First-principles data

| compound | space group | system | method | result |
|---|---|---|---|---|
| TlGeTe2 | P2_1/c | temperature: 300 | Boltzmann equation in r2SCAN+rVV10 | mean lattice thermal conductivity in r2SCAN with dispersion forces at 300 K 0.27 W/(m K); lattice thermal conductivity in its worst direction at 300 K by the Boltzmann equation in r2SCAN 0.22 W/(m K); ratio of the best direction's lattice thermal conductivity to the worst's at 300 K by the Boltzmann equation in r2SCAN 1.56; mean width of the phonons, as a share of their frequency, at 300 K by the Boltzmann equation in r2SCAN 5.31 %; share of the lattice thermal conductivity that is tunnelling between modes at 300 K by the Boltzmann equation in r2SCAN 37.53 % |
| Ba8Au4AsP3 | Pm-3m | temperature: 600, bands: hse06, carriers: holes, doping: 19 | phonons at Γ and the response to a field (r2SCAN+rVV10) | static permittivity, as AMSET was given it 31.1; polar phonon's effective energy 24 meV |
| ScGeSbTe4 | Pnma | temperature: 900, bands: hse06, doping: 19 | Boltzmann transport at a constant relaxation time (r2SCAN's bands fitted to HSE06's, with spin-orbit coupling) | Seebeck coefficient with 10¹⁹ holes per cm³ at 900 K from the bands alone 285 μV/K; conductivity mass with 10¹⁹ holes per cm³ at 900 K 0.35 mₑ; complexity factor with 10¹⁹ holes per cm³ at 900 K 2.1; peak power factor with holes at 900 K for 10 fs 24.5 μW/(cm K²); peak power factor with holes at 900 K for 10 fs along the best axis 49.2 μW/(cm K²); ratio of the best axis's peak power factor with holes at 900 K to the worst axis's at that doping 7.2 |
| CaSn2N2 | R-3m | - | r²SCAN | bulk modulus 36 GPa |